MgHg6Te7 (space group R3m)
functional: GGA-PBEsol
formation energy from the elements: -0.24 eV atom⁻¹

Cs2SnH6 (space group P-3m1)
functional: GGA-PBEsol
formation energy from the elements: -0.08 eV atom⁻¹

Sc2SbSe (space group P-6m2)
functional: HSE
remark: doubtful: it includes the strain energy of another functional's geometry
formation energy from the elements: -1.43 eV atom⁻¹

MgVO3 (space group Cmcm)
functional: r²SCAN
formation energy from the elements: -2.81 eV atom⁻¹

LiAg3 (space group Pm-3m)
functional: HSE
formation energy from the elements: -0.12 eV atom⁻¹

AgRhCu3 (space group P2/m)
functional: DFT-LDA
remark: doubtful: it includes the strain energy of another functional's geometry
formation energy from the elements: 0.20 eV atom⁻¹

VCr3B8 (space group P6/mmm)
functional: GGA-PBEsol
formation energy from the elements: -0.48 eV atom⁻¹

CaPtSn2Si (space group I4mm)
functional: r²SCAN
formation energy from the elements: -0.56 eV atom⁻¹

Sr2AuGe (space group Amm2)
functional: rSCAN
remark: doubtful: it includes the strain energy of another functional's geometry
formation energy from the elements: -0.67 eV atom⁻¹

Ba2SeH2 (space group I4/mmm)
functional: GGA-PBEsol
formation energy from the elements: -1.13 eV atom⁻¹

CoFe2Cu2 (space group P2/m)
functional: MS-B86bl
remark: doubtful: it includes the strain energy of another functional's geometry
formation energy from the elements: 0.09 eV atom⁻¹

ZrPbTe (space group P4/nmm)
functional: MS0
formation energy from the elements: -0.60 eV atom⁻¹

CdSiN2 (space group I-42d)
functional: MS0
formation energy from the elements: -0.57 eV atom⁻¹

Ba2RuH6 (space group Fm-3m)
functional: HSE
formation energy from the elements: -0.69 eV atom⁻¹

Zr3In (space group P6_3/mmc)
functional: r²SCAN
formation energy from the elements: -0.28 eV atom⁻¹

ordered WGe0.5Si1.5 (space group P4/nmm)
functional: r²SCAN
formation energy from the elements: -0.18 eV atom⁻¹